{"compound": "germanium carbide (GeC)", "space_group": "R3m", "system": "in the unit cell of SiC", "method": "r²SCAN", "εs": 10}
{"compound": "InAl2", "space_group": "R-3m", "method": "LDA", "remark": "doubtful", "mean Fermi velocity ⟨vF⟩ [10⁵ m/s]": 11.00}
{"compound": "HfCuGa", "space_group": "P-6m2", "method": "r²SCAN+rVV10+SOC", "DOS within ~0.2 eV of EF [states/eV per atom]": 0.238}
{"compound": "Mg2Si", "space_group": "Fm-3m", "system": "-1% biaxial strain in the (001) plane", "method": "LDA", "ΔE vs. the undeformed cell [meV per atom]": 1.858, "⟨σ∥⟩ (tension positive) [GPa]": -1.441}
{"compound": "Ga5As4Sb", "space_group": "I-4m2", "method": "r²SCAN", "volume per atom [A^3/atom]": 24}
{"compound": "Y2CSe", "space_group": "P63/mmc", "method": "PBEsol", "DOS within ~0.2 eV of EF [states/eV per atom]": 0.068, "polycrystalline shear modulus in the Voigt-Reuss-Hill approximation [GPa]": 71.98, "Hill Young's modulus EH [GPa]": 175.8, "C11 [GPa]": 193.4, "C12 [GPa]": 59.79, "C13 [GPa]": 56.50}
{"compound": "Ta10VCr", "space_group": "C2/m", "method": "HSE06", "ΔEf [eV atom⁻¹]": 0.1}
{"compound": "HfTi3Si2C6", "space_group": "P3m1", "method": "r²SCAN", "lowest optical-branch frequency at the BZ center (negative for an imaginary mode) [cm-1]": 38.61}
{"compound": "In3GaSeS3", "space_group": "Pm", "method": "TASK", "calculated Eg [eV]": 2.5}
{"compound": "Mg4SnSe2Te3", "space_group": "R3m", "method": "PET-OMAD-S (machine-learned potential)", "ΔEf [eV atom⁻¹]": -0.9}
{"compound": "InGaSSe", "space_group": "P63mc", "system": "shear strain of +1.5% between the [1-100] and [0001] directions", "method": "HSE06+D3", "calculated Eg [eV]": 1.7}
{"compound": "L1₂-ordered Pt3Ag", "system": "uniaxially strained by +1.6% along [001]", "method": "PET-OMat-S (machine-learned potential)", "lowest optical-branch frequency at the BZ center (negative for an imaginary mode) [cm-1]": 107.2}
{"compound": "PdNb2S4Se2", "space_group": "C2/m", "system": "uniaxially strained by -1% along [010]", "method": "rVV10", "DOS within ~0.2 eV of EF [states/eV per atom]": 0.174, "ΔE vs. the undeformed cell [meV per atom]": 0.987, "σ_uniaxial (tensile > 0) [GPa]": -1.536}
{"compound": "YNiInSi2", "space_group": "I-4m2", "method": "r²SCAN", "volume per atom [A^3/atom]": 18}
{"compound": "BaSi4O9", "space_group": "P-6c2", "method": "r²SCAN", "volume per atom [A^3/atom]": 12}
{"compound": "GaBr2I", "space_group": "C2/m", "system": "P = 4 GPa", "method": "r²SCAN+D3(BJ)", "volume per atom [A^3/atom]": 30}